DFT results

Crystal	Space group	Theory	net magnetic moment μ [μB/atom]
K3BiTe3	P213	DFT (r2SCAN)	0.0
olivine-type Ca₂SiSe₄	-	HSEsol	0.0
C10H17	P-1	HSE06+D3	0.0
dicopper sulfide	Cmcm	hybrid DFT (HSE06)	0.0